Computed values

Q: What does r2SCAN give for the (001) surface plane of GdKNaNbO₅ in P4/nmm, #129 (terminated by a half layer of K, with O beneath, from the bulk band edges)?
A: The conduction band minimum below the vacuum level is 0.23 eV.

Task: estimate the r2SCAN+rVV10 result for Mg3ZnTe4 in P-43m.
Answer: formation energy from the elements -0.89 eV atom⁻¹

Q: What does HSE06 give for the (101) surface plane of Al₂MoO₆ in P4₂/mnm, #136 (O-terminated, with Al, O, O and Mo beneath, from the bulk band edges)?
A: The conduction band minimum below the vacuum level is 5.39 eV.

Task: estimate the r2SCAN result for the (10-11) surface of Sc4Pd2CuGa in R-3m (ending in half a plane of Cu over Sc).
Answer: isotropic part of the surface stress tensor (positive for tension) 1.0 N/m